{"compound": "single W atom adsorbed on the Pt(111) surface at a biaxial tensile strain of 1.5%", "method": "r2SCAN+rVV10", "remark": "not checked against measurements; the slab's magnetism may be an artefact", "hopping diffusion barrier E_hop along the lowest-barrier direction [eV]": 0.553, "energy barrier for the exchange mechanism with a surface atom [eV]": 0.713}
{"compound": "individual Pt atom on the (100) surface of Ta", "method": "RPBE", "remark": "the same calculation in r2SCAN+rVV10 missed its lab check on barriers", "hopping diffusion barrier E_hop along the lowest-barrier direction [eV]": 1.171, "energy barrier for the exchange mechanism with a surface atom [eV]": 1.987}
{"compound": "individual ruthenium atom adsorbed on the (111) surface of silver under an equibiaxial compressive strain of 3%", "method": "r2SCAN+rVV10", "remark": "not checked against measurements", "hopping diffusion barrier E_hop along the lowest-barrier direction [eV]": 0.018}
{"compound": "a single Os adatom on monolayer WSe2", "method": "rev-vdW-DF2", "remark": "the same calculation in r2SCAN+rVV10 missed its lab check on barriers; the adatom is metastable, as it's lower once it enters or rearranges the surface; assumes that the spin changes freely along the path", "hopping diffusion barrier E_hop along the lowest-barrier direction [eV]": 1.382}
{"compound": "isolated silver adatom on TiN(111) with NH groups filling all nitrogen sites of the next growth layer", "method": "r2SCAN+rVV10", "remark": "this method missed its lab check on barriers; an idealized termination", "hopping diffusion barrier E_hop along the lowest-barrier direction [eV]": 0.027}
{"compound": "individual Al atom on the (0001) surface of Zn", "method": "r2SCAN+rVV10", "remark": "this method missed its lab check on barriers", "hopping diffusion barrier E_hop along the lowest-barrier direction [eV]": 0.035}
{"compound": "lone Al adatom on an W-doped Al(111) surface (1/4 of top-layer sites substituted)", "method": "r2SCAN+rVV10", "remark": "not checked against measurements; the added element's arrangement is assumed", "hopping diffusion barrier E_hop along the lowest-barrier direction [eV]": 0.678, "energy barrier for the exchange mechanism with a surface atom [eV]": 0.139}
{"compound": "a single Zr adatom on Cu(110)", "method": "RPBE", "remark": "the same calculation in r2SCAN+rVV10 missed its lab check on barriers; the adatom is metastable, as it's lower once it enters or rearranges the surface", "hopping diffusion barrier E_hop along the lowest-barrier direction [eV]": 0.033, "E_d (hopping, second easiest direction) [eV]": 1.749, "energy barrier for the exchange mechanism with a surface atom [eV]": 0.022}